Computed values

Q: What does TASK on r2SCAN geometries give for β-Ga2O3 (C2/m) with 8.33% Hf occupancy of the Ga sublattice (N_Hf = 3.2×10²¹ cm⁻³) (neutral dopants periodically arranged on sites with 6-fold oxygen coordination, undoped lattice constants from r2SCAN, SOC omitted) (remark: not checked against measurements)?
A: The mean energy of the Hf d level in the conduction band (above the valence band edge) is 6.94 eV, the bottom of the Hf d level in the conduction band (above the valence band edge) is 6.50 eV, the top of the Hf d level in the conduction band (above the valence band edge) is 7.53 eV, the filling of the Hf d level in the conduction band is 0.0 % and the share on Hf of the Hf d level in the conduction band is 61 %.

Q: What does TASK on r2SCAN geometries give for InGaZnO4 (R3m) with Hf on 11.1% of the In sites (1.4×10²¹ cm⁻³) (crystal with Ga and Zn in separate layers, periodic array of neutral dopants, at the undoped r2SCAN lattice, site symmetry m, no spin-orbit coupling) (remark: not checked against measurements; another form is close in energy, and other methods may prefer it)?
A: The mean energy of the Hf d level in the conduction band (above the valence band edge) is 5.86 eV, the bottom of the Hf d level in the conduction band (above the valence band edge) is 5.36 eV, the top of the Hf d level in the conduction band (above the valence band edge) is 6.61 eV, the filling of the Hf d level in the conduction band is 0.0 % and the share on Hf of the Hf d level in the conduction band is 45 %.